formula, symmetry, case, method, result, lab value
ZrPt2Cu, Pmmn, (100) surface, r2SCAN meta-GGA, E_vac − EF 4.40 eV, -
MoGe2, #180, -, r2SCAN meta-GGA, ρ_calc 8.88 g/cm³; energy relative to the most stable decomposition products 93 meV atom⁻¹; cohesive energy 4.51 eV/atom; N(EF) 0.07 per eV per atom, "MoGe2 (β, MoSi2 type, I4/mmm): density 8.91 g/cm³ (calculated from X-ray cell)"